compound & method & remark & E_segr vs the solute in its ground-state site in bulk Rh (<0 = bound) [eV] \\
\hline
F diffusion along the Σ9 (221)[1-10] symmetric tilt grain boundary in fcc Rh & RPBE & the same calculation in r2SCAN missed its lab check & -1.14 \\